Formula & Symmetry & Case & Functional & Remark & Result \\
\hline
(2×1)-reconstructed Ge(100) surface with each dimer atom capped by one H & - & Cl atom (in Cl5Si2; bonded to Si; one of 5 alike) of the adsorbed product of the step Ge-H* + Si2Cl6 → Ge-Si(SiCl3)Cl2* + HCl (SiCl3 = trichlorosilyl), coverage = 0.78/nm2 & HSE06 ΔSCF on r2SCAN+rVV10 geometries & not checked against measurements; the product may have lower forms & Cl 2p3/2 core-level shift (CLS) from the line of Cl bound to Si in gas-phase Si$_{2}$Cl$_{6}$ -1.56 eV \\
cubic Mo & Im$\bar{3}$m & randomly distributed substitutional Nb on Mo sites, N$_{defects}$/N$_{sites}$ = 6.0/100 & PBEsol & - & theoretical density 10.4 g cm⁻³; relative volume difference from the pristine crystal with the same number of sites (uncertain by 0.5 percentage points or more) 0.9 % \\